## chalcopyrite CuInSe2 (I-42d), (110) surface, 6.2 Å film
PET-MAD-S 1.6+D3(BJ) (machine-learned potential) results
γ_surf: 0.6 J m-2

## Au2PbP2 (Cmcm, #63), neutral P antisite on the Au site (P_Au) (3-fold site), relative to the pure elements, supercell of 30 atoms
PBEsol results
formation energy: 1.0 eV

## MgZn2O3 (P3m1), (11-20) surface, 8.0 Å film
PET-OMAD-S (machine-learned potential) results
γ_surf: 1.2 J m-2

## ordered Cd0.8Hg0.2Te (100) (I-4, #82), 20.5 Å thick
RPBE results
remark: doubtful: it includes the strain energy of another functional's geometry
γ_surf: 0.4 J m-2

## CrGaS2Br2 (Pmm2, #25), free-standing 2D crystal, thickness of 2 layers
rev-vdW-DF2 results
highest spin magnetic moment among all atomic sites: 2.840 μ_B

## Pt4TeS3Se4, free-standing 2D crystal
PBEsol results
remark: doubtful: the cell and its end members may not have kept one structure
alloy formation energy referenced to the corresponding PtSSe and PtTeSe sheets: -5.135 meV per atom

## LaPd5 (P6/mmm, #191), neutral La-site vacancy (V_La), simulation box of 36 atoms
rev-vdW-DF2 results
D(E) averaged from about 0.4 eV below to about 0.4 eV above E_F: 0.805 states/eV per atom

## ordered Sn0.25Si0.25Ge0.5 (P3m1, #156), neutral Ge-site vacancy (V_Ge) (site 6 of 6), simulation box of 36 atoms
HSE03 results
remark: doubtful: the step to a band edge, which was taken from another method's bands, may not hold here
calculated HOMO-LUMO gap: 0.000 eV

## TiMoP2 (010) (Imm2, #44), 8.2 Å thick
LDA results
calculated energy gap: 0.0 eV

## NbSnS4 (P2/m), sheet, 1 layer
PBE+D3(BJ) results
D(E) averaged from about 0.2 eV below to about 0.2 eV above E_F: 0.464 states/eV per atom

## ordered Si0.25Ge0.75O2 (C2, #5)
PBEsol results
orientationally averaged electronic relative permittivity ε_r,∞: 2.768
long-wavelength refractive index n_∞ averaged over polarisation directions: 1.664

## zincblende gallium(III) nitride (110) (F-43m, #216), 11.3 Å thick
PBE0@PBE results
E_vac − E_VBM: 7.0 eV
experiment: GaN (P63mc): ionisation energy = 7.5 eV (p-type; sum of electron affinity and band gap)

## ordered Si0.5Ge0.375Sn0.125 (P3m1, #156), neutral Ge-site vacancy (V_Ge) (site 2 of 3), relative to the pure elements, supercell of 32 atoms
PBE results
formation energy: 2.3 eV

## PtCuSn2 (10-10) (P-3m1, #164), 14.2 Å thick
LDA results
WF: 4.6 eV

## Be6TeSe5 (Cm, #8)
LDA results
calculated density: 4.605 g/cm³
average nearest-neighbor distance: 2.217 Å
a-axis lattice constant: 6.338 Å
b lattice parameter: 10.98 Å
c-axis length: 6.336 Å
cell angle beta (conventional cell): 109.4 deg

## HfZrO4 (P21)
SevenNet-l3i5 (machine-learned potential) results
mean atomic volume: 12 Å³/atom

## Ga3AlP3As (R3m, #160), neutral Ga-site vacancy (V_Ga) (site 3 of 3), simulation box of 32 atoms
revPBE results
remark: doubtful
net spin magnetic moment per cell: 1.009 μ_B

## HfTa (R-3m), (11-20) surface, 7.6 Å film
PBEsol results
WF: 3.5 eV

## ZrTa5C6 (P-3m1, #164), neutral C-site vacancy (V_C) (site 1 of 3), simulation box of 48 atoms
r2SCAN results
average outward displacement of the defect's nearest neighbors: 0.039 Å
maximum atomic displacement in the host lattice: 0.043 Å

## VFeB2 (Amm2, #38), Pt-on-Fe substitution (Pt_Fe), 1 of 7 replaced
PBE results
a-axis lattice constant: 2.958 Å
b lattice parameter: 3.051 Å
c-axis length: 7.826 Å
average distance from the dopant site to its 7 nearest neighbors: 2.288 Å
ΔV_atom/V_atom: 2.454 %

## WMoN2 (P3m1), (11-20) surface, 7.2 Å film
LDA results
D(E) averaged from about 0.2 eV below to about 0.2 eV above E_F: 0.436 states/eV per atom

## In12P6BiSb4As (Cm, #8)
PBEsol results
mean bond length at the As site for 4-fold coordination: 2.623 Å
mean bond length at the Bi site for 4-fold coordination: 2.826 Å

## Y2ScAlN4 (P2/m, #10)
PBE results
bulk modulus: 175 GPa

## PdTiMoS6 (Cm, #8), Se-on-S substitution (Se_S) (site 4 of 6), 1 of 18 replaced
PBE+D3(BJ) results
D(E) averaged from about 0.4 eV below to about 0.4 eV above E_F: 0.241 states/eV per atom

## La2TaNbO8 (P2, #3), neutral La-site vacancy (V_La) (site 2 of 2), simulation box of 24 atoms
PBEsol results
calculated max. energy gap near E_F: 2.548 eV
calculated HOMO-LUMO gap: 0.261 eV

## aluminum arsenide (AlAs), (110)-oriented slab, thickness of about 14 Å, with substitution of the outermost As by P
PBEsol results
E_vac − E_VBM: 5.4 eV

## CdAgZn2 (Fm-3m, #225)
PBEsol results
remark: doubtful
formation energy referenced to the Pm-3m phases of AgZn and CdZn: -7.725 meV per atom

## SrCdPI (Pmm2, #25)
HSE06@PBE results
calculated max. energy gap near E_F: 1.744 eV
calculated HOMO-LUMO gap: 1.744 eV

## MgPbSSe (Cm, #8), Cl-on-S substitution (Cl_S), biaxial ε_∥ = -1.6% on (11-20), 11.1% Cl
PBE results
a-axis lattice constant: 6.878 Å
b lattice parameter: 4.112 Å
c-axis length: 7.041 Å
average distance from the dopant site to its 6 nearest neighbors: 2.969 Å
ΔV_atom/V_atom: 0.471 %

## ordered GaAs0.75P0.25 (P-43m, #215)
LDA results
bulk modulus: 77 GPa

## ordered GaTe0.5Se0.5, free-standing 2D crystal
r2SCAN results
remark: doubtful
E_vac − E_VBM: 5.4 eV

## SiSn (F-43m), (110) surface, 6.4 Å film, hydrogen-capped
RPBE results
E_vac − E_VBM: 4.6 eV